Relaxed structures from a DFT study of Al on Y's site next to Si on Y's site in Y2O3 (Ia-3)

They can include metastable forms and reference structures, such as a clean host or a free molecule. Learned potentials proposed many of the starting structures, and made any amorphous part.

A periodic cell (AlO96SiY62, charge +1), relaxed in HSE06:
160
Lattice="0 -10.5872 -10.5872 10.5872 0 10.5872 -10.5872 -10.5872 0" pbc="T T T"
O -1.494 -11.869 -9.427
O -4.101 -14.259 -9.329
O -6.553 -16.97 -8.976
Y -7.927 -18.522 -8.045
Y -4.935 -15.849 -7.949
Y -2.618 -13.235 -7.938
Y -0.282 -10.624 -7.914
O -6.122 -20.162 -6.977
O -6.555 -14.703 -6.89
O -4.012 -11.753 -6.905
O 1.343 -9.406 -6.941
O -4.178 -17.49 -6.567
O -1.152 -12.188 -6.555
O -8.95 -17.141 -6.469
O -3.67 -14.606 -6.453
O -1.556 -9.333 -6.461
Y 0.032 -7.933 -5.65
Y -5.29 -13.227 -5.634
Y 2.655 -10.41 -5.45
Y -2.651 -16.223 -5.273
Y -7.93 -15.521 -5.29
Y -2.644 -10.924 -5.294
Y -5.234 -18.55 -4.951
Y -0.005 -13.223 -4.934
O -6.869 -17.178 -4.175
O -3.669 -19.896 -4.123
O -1.608 -14.618 -4.13
O 1.589 -11.846 -4.121
O -3.69 -9.313 -4.125
O 1.175 -9.003 -4.067
O -1.171 -17.486 -4.008
O -6.447 -14.272 -3.997
O -4.141 -12.18 -4.016
O -1.161 -6.89 -4.044
O 4.034 -9.477 -3.872
O -4.045 -17.074 -3.692
O -9.308 -14.7 -3.679
O 1.264 -14.727 -3.706
O -1.274 -11.746 -3.692
Y -2.645 -13.234 -2.651
Y 2.64 -13.228 -2.661
Y 0.356 -10.576 -2.668
Y 5.628 -10.604 -2.678
Y 2.649 -7.96 -2.699
Y -2.64 -7.927 -2.658
Y -0.334 -5.287 -2.656
Y -2.639 -18.54 -2.615
Y -5.644 -15.875 -2.627
Y -0.342 -15.89 -2.637
Y -7.928 -13.218 -2.594
Y -4.948 -10.581 -2.631
O -1.274 -20.023 -1.586
O 1.276 -17.051 -1.596
O -4.04 -14.692 -1.58
O 4.019 -11.734 -1.622
O -1.275 -9.433 -1.596
O 1.29 -6.45 -1.611
O -6.548 -11.731 -1.49
O -1.165 -14.287 -1.264
O 1.154 -12.196 -1.275
O 6.444 -9.009 -1.276
O 4.131 -6.9 -1.277
O -1.129 -3.677 -1.266
O 3.689 -14.592 -1.187
O -9.379 -12.193 -1.171
O -3.661 -11.855 -1.171
O 6.901 -11.864 -1.189
O 1.616 -9.314 -1.183
O -4.124 -8.983 -1.232
O -1.591 -6.56 -1.17
O -1.602 -17.157 -1.141
O -6.878 -14.579 -1.098
Y 5.298 -13.233 -0.358
Y 0.006 -7.934 -0.359
Y 0.017 -18.548 -0.332
Y -5.241 -13.173 -0.291
Y 2.647 -16.202 -0.014
Y -2.655 -15.547 0.002
Y 2.639 -10.94 -0.005
Y 7.961 -10.269 0.005
Y -2.654 -10.241 -0.017
Y 2.679 -5.624 0.042
Y -2.621 -4.939 -0.011
Y -7.853 -10.9 0.155
Y -0.01 -13.225 0.342
Y 5.291 -7.967 0.342
Y -5.341 -7.894 0.31
Y 0.105 -2.683 0.42
O -7.101 -9.022 0.879
O 1.588 -14.6 1.152
O -1.64 -11.851 1.161
O 3.68 -9.338 1.166
O -3.672 -6.579 1.166
O 6.882 -6.568 1.159
O 1.163 -17.469 1.281
O -4.165 -14.284 1.274
O 4.13 -12.201 1.262
O -1.22 -8.979 1.272
O 9.46 -9.013 1.288
O 1.149 -6.885 1.264
O -5.898 -11.523 1.428
O 1.791 -3.974 1.405
O -1.303 -14.699 1.625
O 1.246 -11.737 1.607
O 6.576 -9.446 1.602
O 4.016 -6.509 1.599
O -1.224 -4.157 1.602
O -4.164 -9.517 1.759
O 1.467 -1.397 1.84
Y -2.682 -13.247 2.61
Y 2.644 -13.226 2.647
Y 4.946 -10.596 2.648
Si -5.221 -10.542 2.572
Y 7.951 -7.947 2.643
Y 5.572 -5.294 2.629
Y 0.349 -15.87 2.657
Y -0.381 -10.589 2.652
Y 2.634 -7.97 2.651
Y -2.653 -7.914 2.678
Y 0.357 -5.324 2.668
Al 2.349 -2.817 2.904
O -4.252 -11.541 3.527
O 3.839 -4.103 3.516
O 1.245 -9.447 3.704
O -1.294 -6.464 3.71
O 9.313 -6.441 3.681
O 1.154 -14.256 4.029
O -1.26 -12.196 4.021
O 4.123 -8.988 4.028
O 6.438 -6.881 4.014
O 1.136 -3.656 4
O 3.687 -11.855 4.14
O -1.631 -9.322 4.141
O 1.578 -6.582 4.148
O 6.786 -3.961 4.115
O 3.204 -1.662 4.069
Y 5.094 -2.612 4.803
Y -0.01 -7.963 4.98
Y -2.681 -10.93 5.305
Y 2.641 -10.246 5.311
Y 7.92 -5.615 5.272
Y 2.63 -4.953 5.278
Y -0.003 -13.22 5.646
Y 5.288 -7.939 5.637
O 3.68 -6.566 6.439
O 8.985 -4.015 6.432
O 1.607 -11.858 6.496
O 4.117 -3.684 6.491
O 6.397 -1.597 6.465
O 1.158 -8.991 6.589
O -1.293 -11.729 6.888
O 4.026 -9.44 6.913
O 6.567 -6.446 6.883
Y 4.95 -5.272 7.9
Y 7.932 -2.654 7.916
Y 0.363 -10.608 7.995
Y 2.653 -7.964 7.973
O 6.571 -4.134 8.97
O 4.157 -6.846 9.29
O 1.581 -9.365 9.442

A periodic cell (AlO96SiY62, charge -1), relaxed in HSE06:
160
Lattice="0 -10.5872 -10.5872 10.5872 0 10.5872 -10.5872 -10.5872 0" pbc="T T T"
O -1.606 -11.873 -9.429
O -4.145 -14.276 -9.302
O -6.575 -17.06 -8.982
Y -7.949 -18.529 -7.942
Y -4.948 -15.907 -7.941
Y -2.635 -13.274 -7.936
Y -0.365 -10.598 -7.938
O -4.083 -11.763 -7.026
O -6.562 -14.77 -6.938
O 1.249 -9.433 -6.898
O -6.466 -19.573 -6.558
O -4.162 -17.505 -6.563
O -1.2 -12.179 -6.552
O -3.68 -14.63 -6.459
O -1.629 -9.322 -6.457
O -9 -17.15 -6.45
Y -5.32 -13.254 -5.649
Y -0.014 -7.939 -5.646
Y -2.631 -16.26 -5.315
Y -7.941 -15.525 -5.308
Y -2.7 -10.925 -5.314
Y 2.636 -10.236 -5.291
Y -5.298 -18.535 -4.943
Y 0.011 -13.209 -4.928
O -1.594 -14.616 -4.154
O -3.714 -19.919 -4.107
O -6.91 -17.158 -4.146
O -4.135 -12.189 -4.055
O 1.617 -11.829 -4.096
O -3.653 -9.301 -4.117
O -1.21 -17.523 -4.016
O -6.434 -14.31 -4.029
O 1.154 -8.964 -4.024
O -1.152 -6.884 -4.024
O -4.03 -17.053 -3.695
O -9.309 -14.711 -3.69
O -1.282 -11.717 -3.693
O 4.009 -9.44 -3.674
O 1.279 -14.649 -3.618
Y -5.619 -15.879 -2.668
Y -0.337 -15.898 -2.681
Y -7.922 -13.193 -2.688
Y -2.635 -13.234 -2.662
Y -4.945 -10.565 -2.669
Y 2.646 -7.932 -2.651
Y -0.344 -5.279 -2.65
Y -2.646 -18.538 -2.645
Y 2.658 -13.191 -2.576
Y 0.353 -10.573 -2.627
Y 5.628 -10.59 -2.631
Y -2.65 -7.922 -2.642
O -1.286 -20.029 -1.578
O 1.267 -17.032 -1.596
O -4.01 -14.718 -1.612
O -6.548 -11.728 -1.612
O -1.246 -9.395 -1.579
O 1.268 -6.439 -1.577
O 4.027 -11.678 -1.458
O -1.148 -14.28 -1.28
O -9.409 -12.209 -1.26
O -4.129 -8.979 -1.276
O 4.157 -6.885 -1.298
O -1.158 -3.688 -1.267
O -1.608 -17.154 -1.159
O -6.879 -14.582 -1.182
O 1.179 -12.133 -1.221
O -3.676 -11.851 -1.182
O 6.905 -11.859 -1.158
O 1.599 -9.299 -1.164
O 6.439 -9.001 -1.237
O 3.717 -14.554 -1.08
O -1.574 -6.557 -1.135
Y -5.279 -13.219 -0.359
Y -0.005 -18.531 -0.346
Y 5.325 -13.168 -0.271
Y 0.026 -7.952 -0.313
Y 2.656 -5.572 -0.068
Y 2.648 -16.218 0.005
Y -2.64 -15.542 -0.006
Y -7.943 -10.937 -0.006
Y 7.922 -10.264 0.015
Y -2.638 -10.241 -0.004
Y -2.643 -4.952 0.01
Y 2.667 -10.79 0.132
Y 0.022 -13.225 0.346
Y -5.308 -7.947 0.335
Y 5.283 -7.949 0.328
Y 0.011 -2.664 0.356
O -1.614 -11.876 1.141
O 3.386 -8.872 1.113
O -3.713 -6.571 1.132
O 1.615 -14.602 1.17
O -6.911 -9.322 1.168
O 6.873 -6.606 1.154
O 1.606 -4.047 1.168
O 1.146 -17.489 1.274
O -4.149 -14.301 1.265
O -6.443 -12.19 1.262
O -1.142 -8.968 1.272
O 9.366 -8.989 1.28
O 1.422 -6.98 1.386
O 4.368 -11.761 1.535
O 3.999 -6.408 1.52
O -1.276 -14.73 1.6
O 1.302 -11.744 1.607
O -4.039 -9.454 1.576
O -1.254 -4.156 1.615
O 1.263 -1.156 1.605
O 6.408 -9.568 1.666
Si 2.872 -7.645 2.213
Y 0.344 -15.871 2.643
Y -2.658 -13.237 2.64
Y -5.648 -10.589 2.644
Y -2.664 -7.96 2.643
Y 2.646 -2.644 2.65
Y 2.671 -13.18 2.707
Al 5.336 -10.654 2.712
Y -0.355 -10.595 2.688
Y 7.893 -7.963 2.676
Y 5.619 -5.286 2.669
Y 0.379 -5.321 2.759
O -1.341 -6.471 3.611
O -4.047 -11.761 3.69
O 9.293 -6.473 3.673
O 4.015 -4.132 3.696
O 1.106 -9.682 3.917
O 1.154 -14.271 4.014
O -1.2 -12.228 4.028
O 6.449 -6.877 4.011
O 1.16 -3.579 4.017
O 4.749 -9.636 4.053
O -1.711 -9.341 4.11
O 6.879 -4.028 4.134
O 3.679 -1.264 4.139
O 3.504 -12.136 4.376
O 1.216 -6.293 4.528
Y 0.031 -8.007 4.961
Y 5.275 -2.646 4.96
Y 2.734 -10.276 5.172
Y -2.666 -10.942 5.293
Y 7.935 -5.633 5.299
Y 2.63 -4.943 5.343
Y 5.284 -8.024 5.53
Y 0.02 -13.192 5.639
O 3.725 -6.557 6.443
O 1.595 -11.826 6.493
O 8.988 -4.014 6.452
O 1.167 -8.952 6.627
O 4.147 -3.647 6.621
O 6.433 -1.606 6.58
O -1.277 -11.734 6.901
O 4.039 -9.397 6.887
O 6.576 -6.443 6.896
Y 0.368 -10.57 7.932
Y 2.657 -7.933 7.905
Y 4.964 -5.286 7.946
Y 7.944 -2.643 7.941
O 6.559 -4.097 9.018
O 4.141 -6.868 9.323
O 1.607 -9.312 9.452

A periodic cell (AlO96SiY62, charge +1), relaxed in DD-r2SCAN (26.7% exact exchange):
160
Lattice="0 -10.5661 -10.5661 10.5661 0 10.5661 -10.5661 -10.5661 0" pbc="T T T"
O -1.491 -11.847 -9.409
O -4.093 -14.23 -9.311
O -6.539 -16.936 -8.958
Y -7.906 -18.485 -8.022
Y -4.927 -15.816 -7.933
Y -2.613 -13.208 -7.923
Y -0.277 -10.605 -7.9
O -6.105 -20.122 -6.962
O -6.543 -14.674 -6.876
O -4.005 -11.73 -6.891
O 1.34 -9.386 -6.929
O -4.171 -17.455 -6.556
O -8.931 -17.108 -6.456
O -1.15 -12.165 -6.543
O -3.663 -14.577 -6.44
O -1.554 -9.316 -6.448
Y -5.28 -13.201 -5.62
Y 0.031 -7.917 -5.639
Y 2.647 -10.391 -5.438
Y -2.649 -16.19 -5.262
Y -7.915 -15.491 -5.279
Y -2.639 -10.901 -5.283
Y -5.229 -18.519 -4.95
Y -0.005 -13.199 -4.927
O -6.856 -17.145 -4.168
O -3.666 -19.858 -4.116
O -1.606 -14.589 -4.121
O 1.585 -11.825 -4.113
O -3.684 -9.295 -4.116
O 1.174 -8.989 -4.062
O -1.171 -17.452 -3.999
O -6.435 -14.244 -3.989
O -4.134 -12.156 -4.008
O -1.159 -6.877 -4.036
O 4.024 -9.46 -3.862
O -4.039 -17.042 -3.685
O -9.29 -14.67 -3.671
O 1.26 -14.7 -3.699
O -1.272 -11.724 -3.684
Y 2.633 -13.203 -2.656
Y 0.352 -10.556 -2.662
Y 5.613 -10.583 -2.672
Y -2.636 -7.912 -2.653
Y 2.643 -7.945 -2.693
Y -0.332 -5.277 -2.651
Y -2.636 -18.503 -2.611
Y -0.341 -15.859 -2.631
Y -5.631 -15.845 -2.622
Y -7.912 -13.191 -2.589
Y -2.642 -13.208 -2.644
Y -4.942 -10.561 -2.625
O -1.273 -19.983 -1.583
O 1.272 -17.018 -1.593
O -4.034 -14.663 -1.575
O 4.01 -11.711 -1.619
O -1.274 -9.416 -1.592
O 1.287 -6.437 -1.608
O -6.536 -11.707 -1.485
O -1.165 -14.258 -1.26
O 1.15 -12.173 -1.272
O 6.429 -8.992 -1.273
O 4.121 -6.887 -1.274
O -1.126 -3.668 -1.263
O 3.681 -14.564 -1.185
O -9.36 -12.168 -1.167
O -3.656 -11.832 -1.166
O 6.885 -11.841 -1.187
O 1.612 -9.296 -1.181
O -4.117 -8.965 -1.229
O -1.588 -6.547 -1.168
O -1.601 -17.123 -1.138
O -6.865 -14.55 -1.095
Y 5.286 -13.207 -0.355
Y 0.005 -7.919 -0.356
Y 0.016 -18.511 -0.328
Y -5.236 -13.145 -0.284
Y 2.641 -16.17 -0.013
Y -2.652 -15.518 0.004
Y 2.632 -10.917 -0.005
Y 7.945 -10.252 0.006
Y -2.653 -10.222 -0.014
Y 2.671 -5.611 0.043
Y -2.617 -4.931 -0.012
Y -7.841 -10.878 0.159
Y -0.013 -13.199 0.341
Y 5.278 -7.951 0.34
Y -5.328 -7.878 0.31
Y 0.106 -2.681 0.417
O -7.084 -9.006 0.881
O 1.584 -14.571 1.15
O -1.64 -11.828 1.161
O 3.67 -9.321 1.164
O -3.664 -6.566 1.163
O 6.865 -6.555 1.158
O 1.162 -17.436 1.28
O -4.158 -14.255 1.275
O 4.12 -12.178 1.26
O -1.218 -8.961 1.27
O 9.44 -8.997 1.286
O 1.145 -6.871 1.262
O -5.882 -11.496 1.431
O 1.79 -3.965 1.405
O -1.302 -14.669 1.624
O 1.242 -11.714 1.605
O 6.562 -9.428 1.599
O 4.006 -6.497 1.597
O -1.222 -4.149 1.6
O -4.16 -9.499 1.76
O 1.465 -1.399 1.84
Y -2.681 -13.218 2.608
Y 2.637 -13.201 2.641
Y -0.379 -10.568 2.647
Y 4.937 -10.575 2.643
Si -5.209 -10.518 2.569
Y 2.627 -7.954 2.646
Y 7.933 -7.933 2.639
Y 5.556 -5.283 2.625
Y 0.345 -15.839 2.651
Y -2.649 -7.899 2.671
Y 0.354 -5.312 2.665
Al 2.346 -2.811 2.897
O -4.246 -11.512 3.519
O 3.826 -4.088 3.501
O 1.24 -9.429 3.698
O -1.291 -6.451 3.703
O 9.293 -6.429 3.674
O 1.151 -14.228 4.022
O -1.258 -12.173 4.014
O 4.113 -8.971 4.021
O 6.423 -6.868 4.006
O 1.138 -3.645 3.989
O 3.678 -11.832 4.132
O -1.631 -9.303 4.132
O 1.575 -6.568 4.14
O 6.77 -3.952 4.11
O 3.194 -1.657 4.055
Y 5.082 -2.602 4.793
Y -0.012 -7.947 4.973
Y -2.679 -10.906 5.293
Y 2.634 -10.228 5.301
Y 7.902 -5.602 5.261
Y 2.624 -4.943 5.266
Y -0.003 -13.193 5.633
Y 5.276 -7.925 5.625
O 3.671 -6.553 6.426
O 8.967 -4.008 6.419
O 6.381 -1.596 6.45
O 1.603 -11.835 6.483
O 4.108 -3.675 6.476
O 1.154 -8.974 6.578
O -1.292 -11.705 6.874
O 4.017 -9.422 6.899
O 6.553 -6.434 6.869
Y 4.94 -5.262 7.884
Y 7.914 -2.649 7.899
Y 0.358 -10.587 7.981
Y 2.647 -7.949 7.959
O 6.557 -4.126 8.952
O 4.148 -6.833 9.272
O 1.578 -9.348 9.427

A periodic cell (AlO96SiY62, charge -1), relaxed in DD-r2SCAN (26.7% exact exchange):
160
Lattice="0 -10.5661 -10.5661 10.5661 0 10.5661 -10.5661 -10.5661 0" pbc="T T T"
O -1.602 -11.854 -9.412
O -4.134 -14.251 -9.284
O -6.561 -17.029 -8.966
Y -7.933 -18.494 -7.928
Y -4.938 -15.879 -7.928
Y -2.625 -13.252 -7.92
Y -0.36 -10.581 -7.925
O -4.073 -11.746 -7.021
O -6.548 -14.744 -6.929
O 1.247 -9.417 -6.886
O -4.154 -17.475 -6.552
O -6.453 -19.537 -6.546
O -1.196 -12.157 -6.54
O -8.98 -17.119 -6.438
O -3.671 -14.605 -6.447
O -1.625 -9.307 -6.448
Y -5.307 -13.229 -5.641
Y -0.014 -7.927 -5.635
Y -2.625 -16.231 -5.307
Y -7.923 -15.498 -5.301
Y -2.697 -10.903 -5.308
Y 2.631 -10.22 -5.282
Y -5.287 -18.502 -4.936
Y 0.013 -13.183 -4.921
O -1.589 -14.59 -4.151
O -3.706 -19.884 -4.1
O -6.896 -17.126 -4.139
O -4.126 -12.167 -4.051
O 1.616 -11.806 -4.087
O -3.644 -9.282 -4.111
O -1.21 -17.496 -4.011
O -6.417 -14.285 -4.024
O 1.153 -8.948 -4.016
O -1.148 -6.872 -4.018
O -4.022 -17.024 -3.689
O -9.287 -14.684 -3.684
O -1.279 -11.693 -3.688
O 4.002 -9.424 -3.667
O 1.279 -14.617 -3.609
Y -5.605 -15.85 -2.665
Y -0.331 -15.872 -2.683
Y -7.902 -13.167 -2.689
Y -2.628 -13.211 -2.662
Y -4.935 -10.544 -2.669
Y -2.642 -18.506 -2.64
Y 2.655 -13.164 -2.57
Y 0.351 -10.552 -2.622
Y 5.615 -10.573 -2.627
Y -2.642 -7.908 -2.639
Y 2.641 -7.918 -2.647
Y -0.339 -5.27 -2.647
O -1.283 -19.993 -1.577
O 1.265 -17.001 -1.596
O -4 -14.691 -1.612
O -6.532 -11.706 -1.612
O -1.239 -9.375 -1.576
O 1.267 -6.427 -1.571
O 4.02 -11.653 -1.45
O -1.144 -14.256 -1.282
O -9.388 -12.188 -1.262
O -4.119 -8.963 -1.276
O 4.149 -6.876 -1.294
O -1.154 -3.683 -1.266
O -1.604 -17.123 -1.16
O -6.863 -14.555 -1.183
O 1.179 -12.107 -1.216
O -3.665 -11.829 -1.184
O 6.891 -11.839 -1.157
O 1.602 -9.28 -1.158
O 6.426 -8.988 -1.235
O 3.712 -14.526 -1.077
O -1.568 -6.546 -1.133
Y -5.265 -13.194 -0.361
Y -0.004 -18.497 -0.346
Y 5.314 -13.141 -0.266
Y 0.031 -7.936 -0.306
Y 2.654 -5.56 -0.071
Y 2.643 -16.187 0.003
Y -2.634 -15.517 -0.01
Y -7.925 -10.916 -0.009
Y -2.631 -10.224 -0.009
Y 7.908 -10.25 0.014
Y -2.636 -4.947 0.009
Y 2.662 -10.765 0.138
Y 0.022 -13.203 0.341
Y -5.298 -7.935 0.329
Y 5.272 -7.941 0.327
Y 0.013 -2.662 0.351
O -1.611 -11.856 1.135
O 3.376 -8.852 1.136
O -3.705 -6.563 1.127
O 6.858 -6.598 1.147
O 1.614 -14.575 1.166
O -6.897 -9.306 1.163
O 1.605 -4.044 1.165
O 1.145 -17.457 1.269
O -4.141 -14.277 1.259
O -6.428 -12.169 1.256
O -1.139 -8.954 1.268
O 9.349 -8.974 1.275
O 1.433 -6.973 1.397
O 4.363 -11.738 1.535
O 3.992 -6.4 1.512
O -1.273 -14.704 1.593
O 1.298 -11.725 1.603
O -4.031 -9.44 1.569
O -1.247 -4.154 1.61
O 1.263 -1.156 1.598
O 6.395 -9.556 1.662
Si 2.878 -7.617 2.214
Y 0.342 -15.843 2.636
Y -2.653 -13.215 2.631
Y -5.634 -10.571 2.637
Y -2.661 -7.949 2.634
Y 2.643 -2.64 2.641
Y 2.668 -13.157 2.697
Y -0.354 -10.579 2.678
Al 5.333 -10.639 2.704
Y 7.877 -7.953 2.667
Y 5.606 -5.281 2.662
Y 0.377 -5.313 2.756
O -1.34 -6.464 3.596
O -4.039 -11.741 3.68
O 9.276 -6.464 3.662
O 4.009 -4.125 3.685
O 1.106 -9.663 3.9
O 1.153 -14.245 4.003
O -1.198 -12.208 4.018
O 4.757 -9.633 4.045
O 6.44 -6.866 4
O 1.161 -3.57 4.007
O -1.709 -9.328 4.099
O 6.866 -4.023 4.123
O 3.673 -1.263 4.129
O 3.495 -12.118 4.369
O 1.19 -6.267 4.544
Y 0.026 -7.996 4.95
Y 5.266 -2.644 4.949
Y 2.731 -10.256 5.157
Y -2.661 -10.923 5.281
Y 7.921 -5.623 5.285
Y 2.628 -4.935 5.332
Y 5.271 -8.007 5.512
Y 0.023 -13.168 5.623
O 3.721 -6.542 6.432
O 8.972 -4.008 6.437
O 1.594 -11.802 6.476
O 1.168 -8.94 6.608
O 4.139 -3.639 6.607
O 6.421 -1.607 6.565
O -1.274 -11.713 6.886
O 4.032 -9.379 6.869
O 6.563 -6.433 6.878
Y 0.367 -10.552 7.913
Y 2.652 -7.919 7.887
Y 4.957 -5.277 7.93
Y 7.929 -2.641 7.923
O 6.547 -4.091 9
O 4.132 -6.858 9.303
O 1.606 -9.296 9.43

A periodic cell (AlO96SiY62, charge +1), relaxed in r2SCAN:
160
Lattice="0 -10.6089 -10.6089 10.6089 0 10.6089 -10.6089 -10.6089 0" pbc="T T T"
O -1.496 -11.896 -9.45
O -4.111 -14.287 -9.347
O -6.568 -17.001 -8.994
Y -7.938 -18.559 -8.053
Y -4.947 -15.88 -7.966
Y -2.623 -13.261 -7.956
Y -0.276 -10.647 -7.932
O -6.129 -20.201 -6.985
O 1.347 -9.426 -6.956
O -6.571 -14.735 -6.904
O -4.019 -11.775 -6.92
O -4.19 -17.525 -6.585
O -1.152 -12.214 -6.572
O -8.969 -17.177 -6.479
O -3.677 -14.634 -6.464
O -1.56 -9.352 -6.473
Y 0.031 -7.95 -5.66
Y -5.301 -13.254 -5.643
Y 2.661 -10.432 -5.46
Y -2.66 -16.255 -5.283
Y -7.947 -15.555 -5.3
Y -2.649 -10.945 -5.305
Y -5.251 -18.594 -4.973
Y -0.006 -13.253 -4.948
O -6.885 -17.216 -4.187
O -3.68 -19.937 -4.135
O -1.613 -14.647 -4.139
O 1.591 -11.874 -4.133
O -3.699 -9.331 -4.135
O 1.176 -9.024 -4.074
O -1.162 -6.905 -4.051
O -1.174 -17.523 -4.013
O -6.459 -14.301 -4.003
O -4.153 -12.206 -4.022
O 4.038 -9.5 -3.876
O -4.055 -17.11 -3.701
O 1.267 -14.761 -3.714
O -9.326 -14.731 -3.685
O -1.28 -11.769 -3.699
Y -2.653 -13.262 -2.655
Y 2.644 -13.256 -2.667
Y 0.352 -10.599 -2.673
Y 5.635 -10.625 -2.683
Y 2.654 -7.977 -2.704
Y -2.646 -7.944 -2.664
Y -0.332 -5.298 -2.662
Y -2.648 -18.578 -2.621
Y -5.654 -15.909 -2.633
Y -0.342 -15.923 -2.641
Y -7.945 -13.245 -2.599
Y -4.963 -10.604 -2.635
O -1.28 -20.066 -1.59
O 1.279 -17.086 -1.599
O -4.05 -14.724 -1.581
O 4.024 -11.757 -1.625
O -1.281 -9.457 -1.599
O 1.294 -6.462 -1.615
O -6.565 -11.752 -1.492
O -1.168 -14.316 -1.267
O 1.152 -12.223 -1.279
O 6.453 -9.028 -1.28
O 4.139 -6.915 -1.28
O -1.129 -3.683 -1.271
O 3.695 -14.621 -1.187
O -9.401 -12.217 -1.176
O -3.672 -11.883 -1.168
O 6.914 -11.89 -1.189
O 1.618 -9.333 -1.183
O -4.136 -9.002 -1.237
O -1.595 -6.576 -1.171
O -1.607 -17.194 -1.14
O -6.893 -14.607 -1.098
Y 5.308 -13.26 -0.356
Y 0.005 -7.952 -0.356
Y 0.016 -18.586 -0.329
Y -5.258 -13.199 -0.283
Y 2.652 -16.234 -0.013
Y -2.664 -15.582 0.004
Y 2.643 -10.961 -0.005
Y -2.663 -10.264 -0.015
Y 7.977 -10.294 0.006
Y 2.681 -5.632 0.042
Y -2.627 -4.952 -0.012
Y -7.873 -10.923 0.16
Y -0.013 -13.253 0.341
Y 5.3 -7.983 0.34
Y -5.349 -7.91 0.31
Y 0.105 -2.692 0.416
O -7.113 -9.04 0.884
O 1.589 -14.629 1.152
O -1.646 -11.878 1.164
O 3.685 -9.356 1.167
O -3.679 -6.593 1.165
O 6.893 -6.584 1.161
O 1.166 -17.508 1.288
O -4.178 -14.314 1.282
O 4.139 -12.227 1.267
O -1.221 -8.997 1.276
O 9.48 -9.033 1.293
O 1.147 -6.899 1.269
O -5.909 -11.545 1.435
O 1.798 -3.981 1.407
O -1.309 -14.731 1.631
O 1.249 -11.76 1.611
O 6.59 -9.468 1.606
O 4.02 -6.521 1.604
O -1.229 -4.168 1.605
O -4.173 -9.536 1.765
O 1.473 -1.4 1.846
Y -2.69 -13.274 2.619
Si -5.228 -10.562 2.581
Y 7.965 -7.965 2.649
Y 5.578 -5.305 2.637
Y 0.346 -15.903 2.662
Y 2.648 -13.254 2.652
Y -0.38 -10.611 2.658
Y 4.957 -10.618 2.653
Y 2.637 -7.986 2.656
Y -2.658 -7.93 2.681
Y 0.354 -5.334 2.675
Al 2.358 -2.822 2.906
O -4.257 -11.562 3.536
O 3.841 -4.108 3.516
O 1.247 -9.469 3.712
O -1.298 -6.474 3.718
O 9.328 -6.454 3.688
O 1.153 -14.285 4.036
O -1.261 -12.222 4.029
O 4.132 -9.007 4.035
O 6.447 -6.897 4.021
O 1.141 -3.659 4.005
O 6.799 -3.968 4.13
O 3.213 -1.662 4.07
O 3.693 -11.882 4.151
O -1.637 -9.339 4.151
O 1.581 -6.597 4.159
Y 5.105 -2.613 4.816
Y -0.012 -7.979 4.994
Y -2.689 -10.95 5.315
Y 2.645 -10.27 5.322
Y 7.935 -5.624 5.283
Y 2.636 -4.965 5.288
Y 5.298 -7.957 5.647
Y -0.003 -13.247 5.655
O 9.003 -4.022 6.442
O 1.609 -11.884 6.507
O 3.686 -6.582 6.451
O 4.127 -3.69 6.505
O 6.406 -1.603 6.48
O 1.157 -9.01 6.607
O -1.299 -11.75 6.903
O 4.031 -9.462 6.927
O 6.581 -6.458 6.897
Y 4.961 -5.283 7.916
Y 7.947 -2.66 7.931
Y 0.359 -10.63 8.013
Y 2.658 -7.982 7.991
O 6.585 -4.145 8.988
O 4.167 -6.861 9.308
O 1.585 -9.384 9.467
